At the DFT (PBEsol) level, a 5-atom In cluster on bare TiN(100) (lowest form found, unreacted with the surface) (remark: the same calculation in r2SCAN+rVV10 missed its lab check; a larger cell may hold a lower, longer shape) shows a binding energy per atom against isolated adatoms (positive if bound) of 0.61 eV, an energy to detach one atom as an isolated adatom of 0.48 eV, a binding energy per atom against free atoms (positive if bound) of 2.48 eV and an energy to split into adsorbed clusters of 3 and 2 atoms of 0.77 eV. According to RPBE, 2-atom molybdenum cluster on the (111) surface of platinum (lowest form found, unreacted with the surface) (remark: the same calculation in r2SCAN+rVV10 missed its lab check) has a binding energy per atom against isolated adatoms (positive if bound) of 0.11 eV, an energy to detach one atom as an isolated adatom of 0.22 eV, an energy per atom relative to the bulk metal of 1.24 eV and a binding energy per atom against free atoms (positive if bound) of 4.41 eV. At the rev-vdW-DF2 level, a Rh cluster of 4 atoms on the Si(111) surface, each top Si site bearing a single CH₃ (lowest form found, unreacted with the surface) (remark: the same calculation in r2SCAN+rVV10 missed its lab check; may include a change of the surface itself; an atom lies within the surface; includes the cost of raising sunken adatoms to the surface; rests on an intact structure that is metastable against reacting with the surface) shows a binding energy per atom against isolated adatoms (positive if bound) of -1.85 eV and an energy to detach one atom as an isolated adatom of -1.15 eV. According to rev-vdW-DF2, the GaN(101̄0)-supported Ru_3 cluster (bare support) (lowest form found, unreacted with the surface) (remark: the same calculation in r2SCAN+rVV10 missed its lab check; the flat form isn't level) has a binding energy per atom against isolated adatoms (positive if bound) of 1.15 eV, an energy to detach one atom as an isolated adatom of 0.97 eV, an energy per atom relative to the bulk metal of 2.70 eV and a binding energy per atom against free atoms (positive if bound) of 4.46 eV. At the r2SCAN+rVV10 level, the TiC(100)-supported Cu_3 cluster (bare support) (lowest form found, unreacted with the surface) (remark: this method missed its lab check) shows a binding energy per atom against isolated adatoms (positive if bound) of 0.60 eV, an energy to detach one atom as an isolated adatom of 1.04 eV, an energy per atom relative to the bulk metal of 0.92 eV and a binding energy per atom against free atoms (positive if bound) of 3.22 eV. According to r2SCAN+rVV10, a 5-atom Ag cluster on Mo(110) (lowest form found, unreacted with the surface) (remark: this method missed its lab check) has a binding energy per atom against isolated adatoms (positive if bound) of 0.17 eV, an energy to detach one atom as an isolated adatom of 0.28 eV, an energy per atom relative to the bulk metal of -0.07 eV, a binding energy per atom against free atoms (positive if bound) of 3.24 eV and an energy to split into adsorbed clusters of 3 and 2 atoms of 0.42 eV. According to r2SCAN+rVV10, the α-MoO₃(010)-supported W_2 cluster (bare support) (lowest form found, unreacted with the surface) (remark: this method missed its lab check; an atom lies within the surface; a much lower form may have been missed; rests on an intact structure that is metastable against reacting with the surface) has a binding energy per atom against isolated adatoms (positive if bound) of -0.29 eV and an energy to detach one atom as an isolated adatom of -0.57 eV. At the r2SCAN+rVV10 level, a 6-atom Co cluster on bare TaC(100) (lowest form found, unreacted with the surface) (remark: this method missed its lab check; a larger cell may hold a lower, longer shape) shows a binding energy per atom against isolated adatoms (positive if bound) of 0.99 eV, an energy to detach one atom as an isolated adatom of 1.02 eV, a binding energy per atom against free atoms (positive if bound) of 3.97 eV, an energy to split into adsorbed clusters of 4 and 2 atoms of 1.03 eV and an energy to split into adsorbed clusters of 3 and 3 atoms of 1.37 eV. At the RPBE level, a 4-atom Ti cluster on W(110) (lowest form found, unreacted with the surface) (remark: the same calculation in r2SCAN+rVV10 missed its lab check) shows a binding energy per atom against isolated adatoms (positive if bound) of 0.25 eV, an energy to detach one atom as an isolated adatom of 0.43 eV, an energy per atom relative to the bulk metal of -0.36 eV, a binding energy per atom against free atoms (positive if bound) of 5.17 eV and an energy to split into adsorbed clusters of 2 and 2 atoms of 0.60 eV. At the RPBE level, 3-atom gold cluster on the (0001) surface of titanium (lowest form found, unreacted with the surface) (remark: the same calculation in r2SCAN+rVV10 missed its lab check; the slab's magnetism may be an artefact) shows a binding energy per atom against isolated adatoms (positive if bound) of -0.02 eV, an energy to detach one atom as an isolated adatom of -0.02 eV, an energy per atom relative to the bulk metal of -1.17 eV and a binding energy per atom against free atoms (positive if bound) of 3.62 eV. At the r2SCAN+rVV10 level, Ta_3/h-BN monolayer (lowest form found, unreacted with the surface) (remark: this method missed its lab check) shows a binding energy per atom against isolated adatoms (positive if bound) of 3.48 eV, an energy to detach one atom as an isolated adatom of 6.24 eV, an energy per atom relative to the bulk metal of 4.02 eV and a binding energy per atom against free atoms (positive if bound) of 4.28 eV. According to HSE06+D3(BJ)//r2SCAN+rVV10, the α-Al₂O₃(0001)-supported Ir_6 cluster (bare support) (lowest form found, unreacted with the surface) (remark: the same calculation in r2SCAN+rVV10 missed its lab check; the flat form isn't level) has a binding energy per atom against isolated adatoms (positive if bound) of 2.50 eV, a binding energy per atom against free atoms (positive if bound) of 4.54 eV and an energy to split into adsorbed clusters of 4 and 2 atoms of 3.74 eV. At the DFT (PBEsol) level, Co 5-atom cluster on α-cristobalite SiO₂(101) with 4.9 F per square nanometre (lowest form found, unreacted with the surface) (remark: the same calculation in r2SCAN+rVV10 missed its lab check; rests on an intact structure that is metastable against reacting with the surface; a cluster changed between flat and heaped in this method; the flat form isn't level) shows a binding energy per atom against isolated adatoms (positive if bound) of 2.91 eV, an energy to detach one atom as an isolated adatom of 3.75 eV, an energy per atom relative to the bulk metal of 2.75 eV, a binding energy per atom against free atoms (positive if bound) of 3.07 eV and an energy to split into adsorbed clusters of 3 and 2 atoms of 3.88 eV. At the r2SCAN+rVV10 level, 2-atom titanium cluster on the (111) surface of aluminum (lowest form found, unreacted with the surface) (remark: this method missed its lab check) shows a binding energy per atom against isolated adatoms (positive if bound) of 0.45 eV, an energy to detach one atom as an isolated adatom of 0.89 eV, an energy per atom relative to the bulk metal of 1.48 eV and a binding energy per atom against free atoms (positive if bound) of 3.40 eV. At the rev-vdW-DF2 level, the MgO(100)-supported Pt_2 cluster (bare support) (lowest form found, unreacted with the surface) (remark: the same calculation in r2SCAN+rVV10 missed its lab check) shows a binding energy per atom against isolated adatoms (positive if bound) of 0.41 eV, an energy to detach one atom as an isolated adatom of 0.83 eV and an energy per atom relative to the bulk metal of 2.84 eV. At the r2SCAN+rVV10 level, Bi_2 on clean monoclinic HfO₂(1̄11) (lowest form found, unreacted with the surface) (remark: this method missed its lab check) shows a binding energy per atom against isolated adatoms (positive if bound) of 0.85 eV, an energy to detach one atom as an isolated adatom of 1.71 eV and a binding energy per atom against free atoms (positive if bound) of 1.81 eV. At the HSE06+D3(BJ)//r2SCAN+rVV10 level, the AlN(101̄0)-supported Mn_2 cluster (bare support) (lowest form found, unreacted with the surface) (remark: the same calculation in r2SCAN+rVV10 missed its lab check) shows a binding energy per atom against isolated adatoms (positive if bound) of 0.19 eV, an energy to detach one atom as an isolated adatom of 0.39 eV and a binding energy per atom against free atoms (positive if bound) of 2.27 eV. At the RPBE level, an adsorbed molybdenum cluster of 4 atoms on the clean W-terminated WC(0001) surface (lowest form found, unreacted with the surface) (remark: the same calculation in r2SCAN+rVV10 missed its lab check) shows a binding energy per atom against isolated adatoms (positive if bound) of 0.44 eV, an energy to detach one atom as an isolated adatom of 1.00 eV, an energy per atom relative to the bulk metal of 0.84 eV, a binding energy per atom against free atoms (positive if bound) of 4.81 eV and an energy to split into adsorbed clusters of 2 and 2 atoms of 1.28 eV. According to HSE06+D3(BJ)//r2SCAN+rVV10, a 2-atom Ir cluster on bare β-Si3N4(0001) (lowest form found, unreacted with the surface) (remark: the same calculation in r2SCAN+rVV10 missed its lab check; the surface is metastable, as it has a lower form) has a binding energy per atom against isolated adatoms (positive if bound) of 0.30 eV, an energy to detach one atom as an isolated adatom of 0.60 eV and a binding energy per atom against free atoms (positive if bound) of 6.08 eV. According to DFT (PBEsol), a cluster of 5 Fe atoms on a WSe₂ monolayer (lowest form found, unreacted with the surface) (remark: the same calculation in r2SCAN+rVV10 missed its lab check) has a binding energy per atom against isolated adatoms (positive if bound) of 1.14 eV, an energy to detach one atom as an isolated adatom of 1.42 eV, an energy per atom relative to the bulk metal of 2.40 eV and a binding energy per atom against free atoms (positive if bound) of 3.26 eV. At the r2SCAN+rVV10 level, 3-atom silver cluster on the (110) surface of tantalum (lowest form found, unreacted with the surface) (remark: this method missed its lab check) shows a binding energy per atom against isolated adatoms (positive if bound) of 0.01 eV, an energy to detach one atom as an isolated adatom of 0.04 eV, an energy per atom relative to the bulk metal of -0.30 eV and a binding energy per atom against free atoms (positive if bound) of 3.47 eV. According to DFT (PBEsol), a supported Rh_6 cluster on 1L PtSe₂ (1T polytype) (lowest form found, unreacted with the surface) (remark: the same calculation in r2SCAN+rVV10 missed its lab check; rests on an intact structure that is metastable against reacting with the surface) has a binding energy per atom against isolated adatoms (positive if bound) of 0.87 eV, an energy to detach one atom as an isolated adatom of 1.41 eV, an energy per atom relative to the bulk metal of 1.94 eV, a binding energy per atom against free atoms (positive if bound) of 4.73 eV and an energy to split into adsorbed clusters of 3 and 3 atoms of 2.68 eV. According to DFT (PBEsol), Pt3 on S-deficient monolayer MoS₂ (freestanding, one S vacancy per 16 top S sites) (lowest form found, unreacted with the surface) (remark: the same calculation in r2SCAN+rVV10 missed its lab check; each separated part has a vacancy of its own) has a binding energy per atom against isolated adatoms (positive if bound) of -1.03 eV and an energy to detach one atom as an isolated adatom of -0.76 eV. According to r2SCAN+rVV10, the ZrN(100)-supported Au_4 cluster (bare support) (lowest form found, unreacted with the surface) (remark: this method missed its lab check) has a binding energy per atom against isolated adatoms (positive if bound) of 0.10 eV, an energy to detach one atom as an isolated adatom of 0.21 eV, an energy per atom relative to the bulk metal of 0.21 eV, a binding energy per atom against free atoms (positive if bound) of 3.61 eV and an energy to split into adsorbed clusters of 2 and 2 atoms of 0.20 eV. At the DFT (PBEsol) level, a 4-atom Ag cluster on bare Ge(100), with buckled dimers (p(2×2)) (lowest form found, unreacted with the surface) (remark: the same calculation in r2SCAN+rVV10 missed its lab check; may include a change of the surface itself) shows a binding energy per atom against isolated adatoms (positive if bound) of 0.50 eV. At the r2SCAN+rVV10 level, a cluster of 5 Ti atoms on a WS₂ monolayer (lowest form found, unreacted with the surface) (remark: this method missed its lab check; rests on an intact structure that is metastable against reacting with the surface) shows a binding energy per atom against isolated adatoms (positive if bound) of 1.32 eV, an energy to detach one atom as an isolated adatom of 1.66 eV, an energy per atom relative to the bulk metal of 1.69 eV, a binding energy per atom against free atoms (positive if bound) of 3.18 eV and an energy to split into adsorbed clusters of 3 and 2 atoms of 1.63 eV. According to DFT (PBEsol), a 3-atom Ag cluster on bare wurtzite ZnO(10-10) (lowest form found, unreacted with the surface) (remark: the same calculation in r2SCAN+rVV10 missed its lab check) has a binding energy per atom against isolated adatoms (positive if bound) of 0.81 eV, an energy to detach one atom as an isolated adatom of 0.79 eV, an energy per atom relative to the bulk metal of 1.09 eV and a binding energy per atom against free atoms (positive if bound) of 2.00 eV. At the rev-vdW-DF2 level, a cluster of 5 Al atoms on graphene (lowest form found, unreacted with the surface) (remark: the same calculation in r2SCAN+rVV10 missed its lab check; a larger cell may hold a lower, longer shape) shows a binding energy per atom against isolated adatoms (positive if bound) of 0.73 eV, an energy to detach one atom as an isolated adatom of 1.60 eV, an energy per atom relative to the bulk metal of 1.52 eV, a binding energy per atom against free atoms (positive if bound) of 1.83 eV and an energy to split into adsorbed clusters of 3 and 2 atoms of 2.63 eV. At the RPBE level, a 4-atom Mo cluster on bare CoSi₂(111), ending in a Si-Co-Si trilayer (lowest form found, unreacted with the surface) (remark: the same calculation in r2SCAN+rVV10 missed its lab check; the flat form isn't level) shows a binding energy per atom against isolated adatoms (positive if bound) of -0.63 eV, an energy per atom relative to the bulk metal of 0.79 eV, a binding energy per atom against free atoms (positive if bound) of 4.86 eV and an energy to split into adsorbed clusters of 2 and 2 atoms of 0.93 eV. At the RPBE level, the RuO₂(110)-supported Rh_4 cluster (bare support) (lowest form found, unreacted with the surface) (remark: the same calculation in r2SCAN+rVV10 missed its lab check; the slab's magnetism may be an artefact; its magnetic state differs between methods) shows a binding energy per atom against isolated adatoms (positive if bound) of 1.05 eV, an energy to detach one atom as an isolated adatom of 1.80 eV, an energy per atom relative to the bulk metal of 1.42 eV, a binding energy per atom against free atoms (positive if bound) of 3.57 eV and an energy to split into adsorbed clusters of 2 and 2 atoms of 2.36 eV. At the RPBE level, 4-atom bismuth cluster on the (111) surface of copper (lowest form found, unreacted with the surface) (remark: the same calculation in r2SCAN+rVV10 missed its lab check; a larger cell may hold a lower, longer shape) shows a binding energy per atom against isolated adatoms (positive if bound) of 0.25 eV, an energy to detach one atom as an isolated adatom of 0.27 eV, a binding energy per atom against free atoms (positive if bound) of 2.62 eV and an energy to split into adsorbed clusters of 2 and 2 atoms of 0.50 eV. At the r2SCAN+rVV10 level, Sn_2 supported on the 0.25 ML (2×2) phase of hcp-bound O on Ru(0001) (lowest form found, unreacted with the surface) (remark: this method missed its lab check; the slab's magnetism may be an artefact) shows a binding energy per atom against isolated adatoms (positive if bound) of -0.04 eV, an energy to detach one atom as an isolated adatom of -0.07 eV and a binding energy per atom against free atoms (positive if bound) of 4.22 eV.